DFT results

The reaction O-H* + InCp → O-In* + CpH (InCp = (cyclopentadienyl)indium) on amorphous Al2O3 with 7.2 OH per nm² (1.11 nm² cell) was studied in optB88-vdW//r2SCAN+rVV10 (remark: r2SCAN+rVV10 missed its lab check on barriers; one patch of a glass that a learned potential made; the slab has a lower form), where its apparent barrier (transition state vs. separated reactants) equals -0.28 eV. wurtzite GaN alloyed with Sc at 50% of cation sites, where Sc-containing and Sc-free basal cation planes alternate (stress-free, Ga24Sc24N48 cell) was studied in r2SCAN+rVV10, where its mean Born effective charge of Sc, ⊥ c equals 3.17 e, its average Born effective charge of Sc along the c axis equals 3.24 e, its mean Born effective charge of Ga, ⊥ c equals 2.79 e, its average Born effective charge of Ga along the c axis equals 2.81 e, its mean Born effective charge of N, ⊥ c equals -2.98 e and its average Born effective charge of N along the c axis equals -3.02 e. atomic F adsorbed on Si-terminated MnP-type RhSi(011) (axes b < a < c) was studied in detailed balance with unit sticking on optB88-vdW//rev-vdW-DF2 (remark: the same calculation in rev-vdW-DF2 missed its lab check on binding energies), where its log10 of the thermal desorption rate constant k_des in s⁻¹ at 200 °C equals -43.3, its log10 of the thermal desorption rate constant k_des in s⁻¹ at 300 °C equals -33.2 and its log10 of the thermal desorption rate constant k_des in s⁻¹ at 400 °C equals -26.1. Within rev-vdW-DF2, adsorbed AlF2 on Pt(111) is found to have a smallest bond length between Al of the adsorbate and Pt of the surface of 2.50 Å and an intramolecular Al–F bond length of the adsorbed species of 1.67 Å. the gas-phase reaction HfCp2Cl2 + H2O → HfCpCl2(OH) + CpH was studied in ωB97M(2)//PBE0-D3(BJ) (remark: not checked against measurements), where its reaction enthalpy at 298 K equals 26.1 kJ/mol. Within RPBE//r2SCAN+rVV10, the reaction OH(surface) + HCl(g) → Cl(surface) + H2O(g) on hydroxylated monoclinic HfO2 (-111) slab, 2.3 terminal OH and 2.3 bridging OH per nm², 1.5 OH per nm² replaced by Cl (1.31 nm² cell) (remark: not checked against measurements) is found to have a ΔE_r averaged over coverage from 0 to this value of -0.35 eV and a mean ΔE_rxn from 0.8 nm⁻² up to this coverage of -0.45 eV. An O atom (bonded to 1 In and 2 Ga at 1.86 to 2.34 Å) in amorphous InGaZnO4 (cooled at 270 K/ps) (defect-free, quenched sample 5) was studied in r2SCAN meta-GGA (remark: such values missed their lab check; a learned potential made the glass), where its ¹⁷O C_Q equals 4.62 MHz and its quadrupole asymmetry parameter η equals 0.62. Within DFT (PBEsol), tetragonal (P42/nmc) ZrO2:Zn with Zn at a cation-site fraction of 3.12% and compensating V_O at an O-site fraction of 1.56% (stress-free, one quasi-random Zr31ZnO63 cell) (remark: the same calculation in r2SCAN+rVV10 missed its lab check) is found to have a mean strain-clamped static permittivity, electronic plus ionic of 49.5, a lowest principal static dielectric constant at constant strain of 20.5, a second-largest principal static permittivity at constant strain of 62.7 and a highest principal static k value at fixed strain of 65.2.